formula, functional, remark, ΔE_form [eV]
VO3 (threefold site) adjacent to Sr in HfO₂ with Δμ(O) = −2 eV, "VASP (HSE06 single points, Freysoldt)", Fermi level 2 eV below the conduction edge, 2.74